Calculations on C on O's site in HfZrO4 (space group Pc) (on the O site with 2 Hf + 2 Zr neighbours at a mean 2.19 Å, net spin 0 μB at charge +2 and 1 μB at charge +1, in a metastable form at charge +1) with r²SCAN (remark: it has rearranged away from the named sites; one charge is never the lowest (negative U); from an extrapolated curve; such values missed their lab check) yield a structural relaxation energy of the q = +1 state from the atomic positions of the q = +2 state of 0.90 eV and a dimensionless Huang–Rhys coupling constant S for the defect relaxing in charge state +1 from its charge +2 geometry of 28.
Calculations on the complex formed by Hf-site Ta and O-site N in monoclinic hafnium dioxide (space group P2₁/c) (at the O site with 3 Hf neighbors (average distance 2.08 Å), spin moment 1 μB in the +3 charge state and 0 μB in the +2 charge state, with the +2 charge state in a metastable structure) with r²SCAN (remark: one charge is never the lowest (negative U); the pair isn't bound at some charges; such values missed their lab check) yield a structural relaxation energy of the q = +3 state from the atomic positions of the q = +2 state of 1.17 eV, a dimensionless Huang–Rhys coupling constant S for the defect relaxing in charge state +3 from its charge +2 geometry of 32, an effective harmonic phonon energy of the q = +3 potential energy curve in the +3/+2 configuration coordinate diagram of 32 meV, a structural relaxation energy of the q = +2 state from the atomic positions of the q = +3 state of 1.21 eV, a dimensionless Huang–Rhys coupling constant S for the defect relaxing in charge state +2 from its charge +3 geometry of 33 and an effective harmonic phonon energy of the q = +2 potential energy curve in the +3/+2 configuration coordinate diagram of 31 meV.
With DD-r²SCAN, we obtain for C at an interstitial site in monoclinic zirconium oxide (space group P2₁/c) (M_tot = 1 μ_B at q = +3, M_tot = 0 μ_B at q = +2, metastable state at q = +3) (remark: one charge is never the lowest (negative U); such values missed their lab check) a structural relaxation energy of the q = +3 state from the atomic positions of the q = +2 state of 1.32 eV, a dimensionless Huang–Rhys coupling constant S for the defect relaxing in charge state +3 from its charge +2 geometry of 29, an effective harmonic phonon energy of the q = +3 potential energy curve in the +3/+2 configuration coordinate diagram of 41 meV, a structural relaxation energy of the q = +2 state from the atomic positions of the q = +3 state of 1.67 eV, a dimensionless Huang–Rhys coupling constant S for the defect relaxing in charge state +2 from its charge +3 geometry of 31 and an effective harmonic phonon energy of the q = +2 potential energy curve in the +3/+2 configuration coordinate diagram of 50 meV.
Calculations on Mg on Si's site next to P on Si's site in alpha-quartz SiO2 (space group P3221) (net spin 1 μB at charge -2 and 0 μB at charge -3) with DD-r²SCAN (remark: one charge is never the lowest (negative U); the pair isn't bound at some charges; an unsure charge correction; such values missed their lab check) yield a structural relaxation energy of the q = -2 state from the atomic positions of the q = -3 state of 3.13 eV and a structural relaxation energy of the q = -3 state from the atomic positions of the q = -2 state of 3.03 eV.
Calculations on the complex formed by substitutional B and substitutional Au in diamond cubic silicon (space group Fd3̄m) (spin state with total moment 2 μB for defect charge 0 and 3 μB for defect charge -1) with DD-r²SCAN (remark: the spin is unsure; the pair isn't bound at some charges; such values missed their lab check) yield a structural relaxation energy of the q = 0 state from the atomic positions of the q = -1 state of 0.08 eV, a dimensionless Huang–Rhys coupling constant S for the defect relaxing in charge state 0 from its charge -1 geometry of 4.0, an effective harmonic phonon energy of the q = 0 potential energy curve in the 0/-1 configuration coordinate diagram of 21 meV, a structural relaxation energy of the q = -1 state from the atomic positions of the q = 0 state of 0.09 eV, a dimensionless Huang–Rhys coupling constant S for the defect relaxing in charge state -1 from its charge 0 geometry of 4.1 and an effective harmonic phonon energy of the q = -1 potential energy curve in the 0/-1 configuration coordinate diagram of 21 meV.
With r²SCAN, we obtain for the complex formed by a N-site vacancy and Ga-site Ge in wurtzite gallium(III) nitride (M_tot = 0 μ_B at q = +2, M_tot = 1 μ_B at q = +1, metastable state at q = +1) (remark: the pair isn't bound at some charges; such values missed their lab check) a structural relaxation energy of the q = +2 state from the atomic positions of the q = +1 state of 0.69 eV, a dimensionless Huang–Rhys coupling constant S for the defect relaxing in charge state +2 from its charge +1 geometry of 31, an effective harmonic phonon energy of the q = +2 potential energy curve in the +2/+1 configuration coordinate diagram of 19 meV, a structural relaxation energy of the q = +1 state from the atomic positions of the q = +2 state of 0.73 eV, a dimensionless Huang–Rhys coupling constant S for the defect relaxing in charge state +1 from its charge +2 geometry of 31 and an effective harmonic phonon energy of the q = +1 potential energy curve in the +2/+1 configuration coordinate diagram of 20 meV.
With DD-r²SCAN, we obtain for Al-site As in corundum (aluminium oxide) (spin state with total moment 1 μB for defect charge +1 and 0 μB for defect charge 0) (remark: one charge is never the lowest (negative U); such values missed their lab check) a structural relaxation energy of the q = +1 state from the atomic positions of the q = 0 state of 1.52 eV, a dimensionless Huang–Rhys coupling constant S for the defect relaxing in charge state +1 from its charge 0 geometry of 20, an effective harmonic phonon energy of the q = +1 potential energy curve in the +1/0 configuration coordinate diagram of 68 meV, a structural relaxation energy of the q = 0 state from the atomic positions of the q = +1 state of 1.73 eV, a dimensionless Huang–Rhys coupling constant S for the defect relaxing in charge state 0 from its charge +1 geometry of 23 and an effective harmonic phonon energy of the q = 0 potential energy curve in the +1/0 configuration coordinate diagram of 69 meV.
With HISS, we obtain for O-site P in wurtzite zinc(II) oxide (spin state with total moment 0 μB for defect charge +1 and 1 μB for defect charge 0) (remark: one charge is never the lowest (negative U); a lower electronic state was found; such values missed their lab check) a structural relaxation energy of the q = +1 state from the atomic positions of the q = 0 state of 1.40 eV.
Calculations on interstitial H next to interstitial O in bixbyite In2O3 (space group Ia-3) (net spin 0 μB at charge +1 and 1 μB at charge 0, in a metastable form at charge +1) with DD-r²SCAN (remark: a lower electronic state was found; one charge is never the lowest (negative U); from an extrapolated curve; such values missed their lab check) yield a structural relaxation energy of the q = 0 state from the atomic positions of the q = +1 state of 4.39 eV.
Calculations on Ru at an interstitial site in 4H-silicon carbide (space group P6₃mc) (spin state with total moment 0 μB for defect charge +2 and 1 μB for defect charge +1) with HISS (remark: such values missed their lab check) yield a structural relaxation energy of the q = +2 state from the atomic positions of the q = +1 state of 0.50 eV, a dimensionless Huang–Rhys coupling constant S for the defect relaxing in charge state +2 from its charge +1 geometry of 7.9, an effective harmonic phonon energy of the q = +2 potential energy curve in the +2/+1 configuration coordinate diagram of 57 meV, a structural relaxation energy of the q = +1 state from the atomic positions of the q = +2 state of 0.38 eV, a dimensionless Huang–Rhys coupling constant S for the defect relaxing in charge state +1 from its charge +2 geometry of 6.7 and an effective harmonic phonon energy of the q = +1 potential energy curve in the +2/+1 configuration coordinate diagram of 49 meV.
Calculations on Ti-site Tc in rutile titania (space group P4₂/mnm) (spin state with total moment 3 μB for defect charge 0 and 2 μB for defect charge -1) with HISS (remark: a lower electronic state was found; depends on the cell's size; such values missed their lab check) yield a structural relaxation energy of the q = 0 state from the atomic positions of the q = -1 state of 0.97 eV, a dimensionless Huang–Rhys coupling constant S for the defect relaxing in charge state 0 from its charge -1 geometry of 18, an effective harmonic phonon energy of the q = 0 potential energy curve in the 0/-1 configuration coordinate diagram of 48 meV, a structural relaxation energy of the q = -1 state from the atomic positions of the q = 0 state of 0.92 eV, a dimensionless Huang–Rhys coupling constant S for the defect relaxing in charge state -1 from its charge 0 geometry of 17 and an effective harmonic phonon energy of the q = -1 potential energy curve in the 0/-1 configuration coordinate diagram of 46 meV.
Calculations on Ge-site Hg in tetragonal germanium oxide (spin state with total moment 1 μB for defect charge -1 and 0 μB for defect charge -2) with DD-r²SCAN (remark: such values missed their lab check) yield a structural relaxation energy of the q = -1 state from the atomic positions of the q = -2 state of 0.95 eV, a dimensionless Huang–Rhys coupling constant S for the defect relaxing in charge state -1 from its charge -2 geometry of 13, an effective harmonic phonon energy of the q = -1 potential energy curve in the -1/-2 configuration coordinate diagram of 64 meV, a structural relaxation energy of the q = -2 state from the atomic positions of the q = -1 state of 1.03 eV, a dimensionless Huang–Rhys coupling constant S for the defect relaxing in charge state -2 from its charge -1 geometry of 15 and an effective harmonic phonon energy of the q = -2 potential energy curve in the -1/-2 configuration coordinate diagram of 64 meV.
Calculations on Ti on Ga's site next to a vacancy of O in β-Ga2O3 (space group C2/m) (on the Ga site with 6 O neighbours at a mean 2.00 Å and the O site with 3 Ga neighbours at a mean 1.87 Å, net spin 1 μB at charge +2 and 0 μB at charge +1, in a metastable form at charge +2) with DD-r²SCAN (remark: one charge is never the lowest (negative U); the pair isn't bound at some charges; such values missed their lab check) yield a structural relaxation energy of the q = +2 state from the atomic positions of the q = +1 state of 1.38 eV, a dimensionless Huang–Rhys coupling constant S for the defect relaxing in charge state +2 from its charge +1 geometry of 47, an effective harmonic phonon energy of the q = +2 potential energy curve in the +2/+1 configuration coordinate diagram of 25 meV, a structural relaxation energy of the q = +1 state from the atomic positions of the q = +2 state of 1.50 eV, a dimensionless Huang–Rhys coupling constant S for the defect relaxing in charge state +1 from its charge +2 geometry of 43 and an effective harmonic phonon energy of the q = +1 potential energy curve in the +2/+1 configuration coordinate diagram of 30 meV.